DFT results

Mo(NH3)Cl5* → MoCl5* + NH3* on the Mo/N-terminated β-Mo2N(001) surface by harmonic transition-state theory on RPBE//rev-vdW-DF2 (remark: only an estimate, as no saddle converged) => 200 °C forward rate constant, log10(k/s⁻¹) 6.1, 300 °C forward rate constant, log10(k/s⁻¹) 7.3, 400 °C forward rate constant, log10(k/s⁻¹) 8.2
reaction Ir(MeCp)(chd)* → Ir(cyclo[C(CH2)CHCHCHCH])(chd)* + H* on Ir(211), chd: 1,3-cyclohexadiene by harmonic transition-state theory on rev-vdW-DF2 (remark: this method missed its lab check on barriers) => 200 °C forward rate constant, log10(k/s⁻¹) -0.3, 300 °C forward rate constant, log10(k/s⁻¹) 2.1, 400 °C forward rate constant, log10(k/s⁻¹) 3.7, log10 of the probability of reaction per surface impingement from the gas at 300 °C 0.0
reaction Ti(CH3)* → Ti* + CH3* on Si-terminated TiSi(210) (axes b < c < a) by harmonic transition-state theory on r2SCAN+rVV10//rev-vdW-DF2 (remark: the same calculation in rev-vdW-DF2 missed its lab check on barriers) => 200 °C forward rate constant, log10(k/s⁻¹) 2.4, 300 °C forward rate constant, log10(k/s⁻¹) 4.3, 400 °C forward rate constant, log10(k/s⁻¹) 5.7, log10 of the backward rate constant in site⁻¹ s⁻¹ at 300 °C and unit coverages 11.0
the reaction cyclo[C(CHC)CHCHCHCH]* → CHCHCHC(CH)CHC* on Rh(111) by harmonic transition-state theory on RPBE//rev-vdW-DF2 => 200 °C forward rate constant, log10(k/s⁻¹) -0.1, 300 °C forward rate constant, log10(k/s⁻¹) 2.2, 400 °C forward rate constant, log10(k/s⁻¹) 3.8, log10(k_rev/s⁻¹) at 300 °C 7.8
reaction Ti(NH2)(Cp)* + H* → Ti(NH2)* + CpH* on N/Ti-terminated TiN(100) by harmonic transition-state theory on rev-vdW-DF2 (remark: this method missed its lab check on barriers; a lower minimum lies just before the saddle; only an estimate, as no saddle converged) => log10 of the forward rate constant in s⁻¹ at 200 °C, per site at unit coverages -12.4, log10 of the forward rate constant in s⁻¹ at 300 °C, per site at unit coverages -7.9, log10 of the forward rate constant in s⁻¹ at 400 °C, per site at unit coverages -4.8
the reaction AlI2* + CuCl* → AlClI2* + Cu* on Al-terminated θ-CuAl2(001) by harmonic transition-state theory on RPBE//rev-vdW-DF2 => log10 of the forward rate constant in s⁻¹ at 200 °C, per site at unit coverages 10.0, log10 of the forward rate constant in s⁻¹ at 300 °C, per site at unit coverages 10.5, log10 of the forward rate constant in s⁻¹ at 400 °C, per site at unit coverages 10.8
reaction Al(iPr-amd)(CH3)* → Al(iPr-amd)* + CH3* on Al/Co-terminated CoAl(110), iPr-amd: N,N'-diisopropylacetamidinate by harmonic transition-state theory on optB88-vdW//rev-vdW-DF2 (remark: the same calculation in rev-vdW-DF2 missed its lab check on barriers; no saddle, as the path falls straight to the products) => 200 °C forward rate constant, log10(k/s⁻¹) 10.6, 300 °C forward rate constant, log10(k/s⁻¹) 10.9, 400 °C forward rate constant, log10(k/s⁻¹) 11.2, log10 of the backward rate constant in site⁻¹ s⁻¹ at 300 °C and unit coverages 6.8
surface reaction ScI3(ads) + H(ads) → ScI2(ads) + HI(ads) on Al/Sc-terminated Al3Sc(111) by harmonic transition-state theory on optB88-vdW//rev-vdW-DF2 (remark: the same calculation in rev-vdW-DF2 missed its lab check on barriers; no saddle, and the path may rise further) => log10 of the forward rate constant in s⁻¹ at 200 °C, per site at unit coverages -13.0, log10 of the forward rate constant in s⁻¹ at 300 °C, per site at unit coverages -8.2, log10 of the forward rate constant in s⁻¹ at 400 °C, per site at unit coverages -4.8
reaction Mo((CH3)3CN)2(N(CH3)2)2* → Mo((CH3)3CN)2(N(CH3)2)* + N(CH3)2* on Mo(110) precovered with 1.7 N(CH3)2 per nm², surface cell area 1.75 nm² by harmonic transition-state theory on optB88-vdW//rev-vdW-DF2 (remark: the same calculation in rev-vdW-DF2 missed its lab check on clean surfaces' barriers; may be too fast, as any rise to the separated fragments isn't counted) => 200 °C forward rate constant, log10(k/s⁻¹) 10.6, 300 °C forward rate constant, log10(k/s⁻¹) 11.1, 400 °C forward rate constant, log10(k/s⁻¹) 11.4, base-10 logarithm of the reaction probability per incident gas molecule at 300 °C, if not blocked by the layer 0.0
reaction Ir(Cp)* → Ir(cyclo[CCHCHCHCH])* + H* on Si-terminated IrSi(011) (axes b < a < c) by harmonic transition-state theory on r2SCAN+rVV10//rev-vdW-DF2 (remark: the same calculation in rev-vdW-DF2 missed its lab check on barriers) => 200 °C forward rate constant, log10(k/s⁻¹) -5.0, 300 °C forward rate constant, log10(k/s⁻¹) -2.0, 400 °C forward rate constant, log10(k/s⁻¹) 0.1, log10 of the backward rate constant in site⁻¹ s⁻¹ at 300 °C and unit coverages 2.5
dissociation of star-shaped C4* into CCC* and C* on Ru(10-15), star-C4: three bare carbon atoms around a fourth by harmonic transition-state theory on rev-vdW-DF2 (remark: this method missed its lab check on barriers) => 200 °C forward rate constant, log10(k/s⁻¹) 9.5, 300 °C forward rate constant, log10(k/s⁻¹) 10.2, 400 °C forward rate constant, log10(k/s⁻¹) 10.7, log10 of the backward rate constant in site⁻¹ s⁻¹ at 300 °C and unit coverages -0.4
the reaction Nb(CH3)2* + H* → Nb(CH3)* + CH4* on Si-terminated NbSi2(10-12) by harmonic transition-state theory on RPBE//rev-vdW-DF2 (remark: a bond is so stretched that an adsorbate may be little more than its pieces; the surface itself rearranges; the saddle is only one stage's, and another may be higher; the path may not begin at the reactant's pose; DFT didn't follow the whole path) => log10 of the forward rate constant in s⁻¹ at 200 °C, per site at unit coverages 3.2, log10 of the forward rate constant in s⁻¹ at 300 °C, per site at unit coverages 4.9, log10 of the forward rate constant in s⁻¹ at 400 °C, per site at unit coverages 6.2